DFT results

DFT (r2SCAN) gives CuP2O6 [C2/c] a calculated minimum direct band gap of 1.09 eV.
hybrid DFT (HSE06) gives KLaTe₂ [#166] a calculated minimum direct band gap of 2.81 eV.
hybrid DFT (HSE06) gives CaLaAlO₄ [#107] a calculated minimum direct band gap of 4.93 eV.
hybrid DFT (HSE06) gives LaBO₃ [#62] a calculated minimum direct band gap of 6.70 eV, a theoretical density of 5.31 g/cm³ and an energy relative to competing phases of -62 meV atom⁻¹. Experimentally, LaBO3 (high-temperature monoclinic, P21/m) has a density of 5.12 g/cm³ (X-ray density).
PBE0 gives LiBiF₄ [#88] a calculated minimum direct band gap of 7.27 eV, a theoretical density of 6.17 g/cm³ and an energy relative to competing phases of -12 meV atom⁻¹.
HSE06+D3 gives Nd3AlS6 [Cmc21] (remark: 4f levels left out) a calculated minimum direct band gap of 2.91 eV.
hybrid DFT (HSE06) gives CsNdCdTe₃ [#63] (remark: 4f levels left out) a calculated minimum direct band gap of 2.26 eV.
hybrid DFT (HSE06) gives CsSbAsS₄ [#2] a calculated minimum direct band gap of 2.53 eV and a calculated band gap with SOC of 2.39 eV.
HSE06+D3 gives InSe₃ [#1] a calculated minimum direct band gap of 1.56 eV, a calculated band gap with SOC of 1.37 eV, a theoretical density of 5.32 g/cm³ and an energy relative to competing phases of 61 meV atom⁻¹.
hybrid DFT (HSE06) predicts that InGeSe [#166] has a calculated minimum direct band gap of 0.79 eV.
hybrid DFT (HSE06) gives Mg₂Sn₂As₃P [#5] a calculated minimum direct band gap of 1.43 eV.
hybrid DFT (HSE06) gives AgZn₂AlSe₄ [#121] a calculated minimum direct band gap of 2.16 eV, a calculated band gap with SOC of 2.08 eV, a theoretical density of 5.04 g/cm³ and an energy relative to competing phases of 9 meV atom⁻¹.
hybrid DFT (HSE06) predicts that Bi₂ScSe₄Cl [#12] has a calculated minimum direct band gap of 2.37 eV.
DFT (r2SCAN) predicts that AgAlSiTe₄ [#82] has a calculated minimum direct band gap of 1.97 eV.
hybrid DFT (HSE06) gives TbAg₃Te₃ [#148] (remark: 4f levels left out) a calculated minimum direct band gap of 1.74 eV.
hybrid DFT (HSE06) gives CuCdGaS₃ [#20] a calculated minimum direct band gap of 1.93 eV.
hybrid DFT (HSE06) predicts that CaGa₂O₄ [#4] has a calculated minimum direct band gap of 4.80 eV.
hybrid DFT (HSE06) gives CsTbSe₄ [#125] (remark: 4f levels left out) a calculated minimum direct band gap of 1.96 eV.
hybrid DFT (HSE06) gives orthorhombic SiSe₂ [#72] a calculated minimum direct band gap of 2.86 eV.
r2SCAN+rVV10 predicts that La₃InTe₆ [#36] has a calculated minimum direct band gap of 1.37 eV.
hybrid DFT (HSE06) gives ZnAlSbTe [Pmn21] a calculated minimum direct band gap of 2.22 eV.
hybrid DFT (HSE06) predicts that S [P3221] has a calculated minimum direct band gap of 3.00 eV.
hybrid DFT (HSE06) predicts that In₅As₃S₃ [#25] has a calculated minimum direct band gap of 1.00 eV.
hybrid DFT (HSE06) gives Ag₂NiF₆ [#136] a calculated minimum direct band gap of 0.92 eV.